Experimentally, undoped Cu2HgGeS4 (high-temperature orthorhombic, Pmn21) has a band gap of 1.6 eV. With r²SCAN+D3(BJ)-ATM, we obtain for vanadium substituting for mercury in stannite Cu2HgGeS4 (1 in 5) (remark: doubtful: the run may have ended in a false, metastable or unconverged electronic or spin state) a calculated largest spacing between adjacent energy levels near the Fermi level of 0.549 eV and a calculated HOMO-LUMO gap of 0.000 eV.